Relaxed structures from a DFT study of (1,5-cyclooctadiene)dimethylplatinum adsorbed on bare Cu(111)

They can include metastable forms and reference structures, such as a clean host or a free molecule. Learned potentials proposed many of the starting structures, and made any amorphous part.

A slab (C10Cu64H18Pt), relaxed in r2SCAN+rVV10 with the first 32 atoms held:
93
Lattice="10.07 0 0 -5.035 8.7209 0 0 0 27" pbc="T T F"
Cu 0 1.454 5
Cu 2.518 1.454 5
Cu 5.035 1.454 5
Cu 7.553 1.454 5
Cu -1.259 3.634 5
Cu 1.259 3.634 5
Cu 3.776 3.634 5
Cu 6.294 3.634 5
Cu -2.518 5.814 5
Cu 0 5.814 5
Cu 2.518 5.814 5
Cu 5.035 5.814 5
Cu -3.776 7.994 5
Cu -1.259 7.994 5
Cu 1.259 7.994 5
Cu 3.776 7.994 5
Cu 1.259 0.727 7.056
Cu 3.776 0.727 7.056
Cu 6.294 0.727 7.056
Cu 8.811 0.727 7.056
Cu 0 2.907 7.056
Cu 2.518 2.907 7.056
Cu 5.035 2.907 7.056
Cu 7.553 2.907 7.056
Cu -1.259 5.087 7.056
Cu 1.259 5.087 7.056
Cu 3.776 5.087 7.056
Cu 6.294 5.087 7.056
Cu -2.518 7.267 7.056
Cu 0 7.267 7.056
Cu 2.518 7.267 7.056
Cu 5.035 7.267 7.056
Cu 2.48 0.02 9.088
Cu 4.998 0.025 9.092
Cu 7.512 0.022 9.097
Cu 10.03 0.022 9.088
Cu 1.22 2.205 9.102
Cu 3.739 2.202 9.095
Cu 6.255 2.2 9.094
Cu 8.772 2.206 9.1
Cu -0.037 4.385 9.118
Cu 2.475 4.382 9.104
Cu 4.998 4.382 9.086
Cu 7.515 4.381 9.095
Cu -1.291 6.561 9.103
Cu 1.213 6.56 9.113
Cu 3.734 6.566 9.091
Cu 6.256 6.563 9.086
Cu -0.057 1.473 11.118
Cu 2.476 1.47 11.117
Cu 4.987 1.482 11.135
Cu 7.5 1.484 11.133
Cu -1.319 3.661 11.14
Cu 1.211 3.658 11.142
Cu 3.739 3.659 11.116
Cu 6.238 3.658 11.119
Cu -2.571 5.843 11.107
Cu 4.981 5.841 11.105
Cu 2.477 5.852 11.121
Cu -3.827 8.029 11.109
Cu -1.305 8.029 11.118
Cu 1.205 8.034 11.125
Cu 3.728 8.028 11.124
Cu -0.064 5.839 11.185
H -3.115 6.343 13.141
H 1.821 3.718 13.171
H 2.169 5.928 13.409
H 0.556 2.562 13.691
H 8.053 3.124 13.752
H 6.06 4.351 13.806
H 1.128 7.301 13.85
C 1.096 3.474 13.969
H -1.249 7.488 13.984
C 1.443 6.295 14.149
C -3.017 6.206 14.232
Pt -0.152 5.03 14.465
C -2.094 3.837 14.573
C 6.759 4.732 14.561
C -1.657 6.704 14.62
H -3.795 6.856 14.657
H 1.714 3.248 14.849
H 1.982 6.377 15.102
H 6.244 4.648 15.521
H -0.702 2.703 15.691
C -1.309 3.604 15.688
C -1.077 6.489 15.858
H -0.234 7.112 16.141
H -2.865 5.918 16.88
C -1.47 4.257 17.037
C -1.79 5.763 16.981
H 7.826 3.734 17.615
H -0.534 4.114 17.583
H -1.503 6.215 17.933

A slab (C10Cu64H18Pt), relaxed in r2SCAN+rVV10 with the first 32 atoms held:
93
Lattice="10.07 0 0 -5.035 8.7209 0 0 0 27" pbc="T T F"
Cu 0 1.454 5
Cu 2.518 1.454 5
Cu 5.035 1.454 5
Cu 7.553 1.454 5
Cu -1.259 3.634 5
Cu 1.259 3.634 5
Cu 3.776 3.634 5
Cu 6.294 3.634 5
Cu -2.518 5.814 5
Cu 0 5.814 5
Cu 2.518 5.814 5
Cu 5.035 5.814 5
Cu -3.776 7.994 5
Cu -1.259 7.994 5
Cu 1.259 7.994 5
Cu 3.776 7.994 5
Cu 1.259 0.727 7.056
Cu 3.776 0.727 7.056
Cu 6.294 0.727 7.056
Cu 8.811 0.727 7.056
Cu 0 2.907 7.056
Cu 2.518 2.907 7.056
Cu 5.035 2.907 7.056
Cu 7.553 2.907 7.056
Cu -1.259 5.087 7.056
Cu 1.259 5.087 7.056
Cu 3.776 5.087 7.056
Cu 6.294 5.087 7.056
Cu -2.518 7.267 7.056
Cu 0 7.267 7.056
Cu 2.518 7.267 7.056
Cu 5.035 7.267 7.056
Cu 2.478 0.028 9.104
Cu 4.998 0.022 9.092
Cu 7.516 0.022 9.094
Cu 10.029 0.022 9.093
Cu 1.227 2.196 9.114
Cu 3.734 2.202 9.118
Cu 6.253 2.199 9.098
Cu 8.773 2.2 9.096
Cu -0.039 4.377 9.09
Cu 2.481 4.379 9.104
Cu 4.994 4.38 9.102
Cu 7.515 4.38 9.086
Cu -1.298 6.562 9.086
Cu 1.221 6.562 9.087
Cu 3.738 6.563 9.096
Cu 6.257 6.563 9.09
Cu -0.059 1.471 11.125
Cu 4.993 1.469 11.137
Cu 7.503 1.477 11.133
Cu -1.313 3.659 11.123
Cu 1.196 3.663 11.121
Cu 3.73 3.663 11.143
Cu 6.257 3.657 11.118
Cu -2.569 5.834 11.108
Cu -0.045 5.837 11.107
Cu 2.465 5.852 11.117
Cu 4.992 5.852 11.119
Cu -3.834 8.021 11.117
Cu -1.305 8.017 11.106
Cu 1.214 8.017 11.12
Cu 3.724 8.022 11.136
Cu 2.479 1.468 11.189
H -1.63 7.246 13.131
H 3.381 4.101 13.167
H 1.27 3.365 13.403
H 4.998 3.53 13.686
H 5.72 1.006 13.757
H 0.55 1.799 13.843
H 0.545 7.392 13.804
C 3.94 3.578 13.966
H -3.525 8.341 13.974
C 1.288 2.552 14.143
C -1.559 7.389 14.223
Pt 3.156 1.744 14.465
C 5.127 0.599 14.576
H -1.763 6.394 14.642
C -0.122 7.825 14.559
C -2.643 8.35 14.612
H 3.85 4.233 14.844
H 0.959 2.989 15.096
H 0.193 7.407 15.518
C 4.957 1.397 15.694
H 5.462 2.359 15.701
C 2.304 0.237 15.853
H 1.355 0.683 16.133
H -1.386 7.649 16.873
C 4.455 0.942 17.04
C -1.757 8.67 16.977
H 5.28 0.504 17.617
H 4.138 1.832 17.589
H -2.294 8.706 17.927
